First-principles data

With r²SCAN, we obtain for tetragonal Y2NiZn7 (P-4m2) a DOS within ~0.4 eV of EF of 0.555 states/eV per atom.
Calculations on substitutional tin on the bismuth site (site 2 of 3) in monoclinic Bi3SbTe6 (P2_1/m) (substituted fraction x = 1/12) with LDA (remark: doubtful: it includes the strain energy of another functional's geometry) yield a ΔE_sub of 0.1 eV.
With HSE, we obtain for a (110)-cut slab of YScAuAg (around 10 angstroms thick, outermost silver swapped out for copper) an E_vac − EF of 3.4 eV.
Calculations on triclinic In2Ga3P4Sb (P1) with r²SCAN yield a lattice parameter a of 4.081 Å, a b lattice parameter of 4.081 Å and a c of 16.89 Å.